Simulation summary

r²SCAN+D4 gives orthorhombic GaAl$_{7}$N$_{8}$ [Pmm2] (+1% uniaxial strain along [001]) a theoretical band gap of 3.73 eV.

DFT-PBE gives cubic RuCoAl$_{2}$ [Fm$\bar{3}$m] a V/N of 12.6 Å^3/atom.

DFT-PBEsol gives tetragonal PbSiO$_{4}$ [I$\bar{4}$] (remark: without LO-TO splitting) an ω$_{max}$(Γ) of 886 cm^-1.

DFT-PBE gives PrCrB4 [Pbam] a formation energy from the elements of -0.50 eV/atom.

DFT (LDA) predicts that hexagonal Ba$_{2}$AgAuBi$_{2}$ [P$\bar{6}$m2] (-3% uniaxial strain along [0001]) has a mean lateral strain ε$_{lat}$ of 0.503 %.

SevenNet-l3i5 (machine-learned potential) gives tetragonal Hf$_{2}$MnCo [I4mm] a shear sound speed (polycrystalline) of 1.416 km s⁻¹ and a Θ$_{D}$ (elastic) of 191.4 K.

DFT-PBEsol gives trigonal Mg$_{5}$HgS$_{6}$ [P3m1] a formation energy from the elements of -1.22 eV/atom.

DFT-PBEsol gives rhombohedral SnSi$_{3}$ [R3m] a V/N of 23.7 Å^3/atom.

DFT-PBEsol predicts that rhombohedral Li$_{2}$MnTa$_{3}$O$_{8}$ [R3m] (+3% uniaxial strain along [0001], other dimensions held) has a net magnetic moment μ of 0.32 μB/atom.

DFT-PBEsol gives tetragonal Sr$_{2}$TiTaO$_{6}$ [I4/m] a theoretical band gap of 0.00 eV.

GFN1-xTB (tight binding) gives monoclinic GeSi$_{2}$N$_{4}$ [P2$_{1}$/m] (+1.6% biaxial strain in the (001) plane) an effective mass of electrons of 1.09 m_e.

DFT-PBEsol predicts that rhombohedral ZrSn$_{3}$Se$_{8}$ [R$\bar{3}$m] (on the lattice of ZrSn3S8) has a theoretical band gap of 0.00 eV.